Calculated properties

Ba2CaPt4Sb3 [P-4m2] by r²SCAN+rVV10 -> field gradient Vzz (Ba) -4.47 ×10²¹ V/m², field gradient's asymmetry (Ba) 0.92, quadrupole coupling size (Ba) 25.5 MHz, highest NQR line (Ba) 14.4 MHz, field gradient Vzz (Ca) 3.52 ×10²¹ V/m², field gradient's asymmetry (Ca) 0.00
Ni3Sn2 [R-3m] by DFT-r2SCAN -> shear modulus 58.8 GPa, Young's modulus 153 GPa, Poisson ratio 0.31, density 8.93 g/cm³, hydrostatic bulk modulus 131 GPa, universal anisotropy index 0.11
LaIrSn [Pnma] by DFT-r2SCAN -> absorption of a small sphere in water (400 to 700 nm) 15 μm²/μm³, absorption of a small sphere in water (700 to 1350 nm) 5.9 μm²/μm³
IrRuSi2Y [I-4m2] by DFT-r2SCAN -> states at the Fermi level 0.30 per eV per atom
LiBa2Al(CN2)4 [P212121] by DFT-r2SCAN -> energy above hull 0.0 meV/atom, cohesive energy 5.70 eV/atom, density 3.22 g/cm³
Ca2InPd5Zn2 [P4/mbm] by DFT-r2SCAN -> absorption of a small sphere in water (400 to 700 nm) 23 μm²/μm³, absorption of a small sphere in water (700 to 1350 nm) 4.7 μm²/μm³
Ca2Cu2Si3 [Cmcm] by DFT-r2SCAN -> interband ε2 (3 eV) 14, interband ε2 (5 eV) 7.8
AlBa2MnS5 [Cmc2_1] by DFT-HSE06 -> calculated least direct gap 0.78 eV